DFT results

Li on the Zr site (Li_{Zr}) in ordered Hf0.5Zr0.5O2 (space group P21) (an ordered alloy) was studied in DD-RSH-CAM, where its highest stable charge equals 2 e and its lowest stable charge equals -3 e.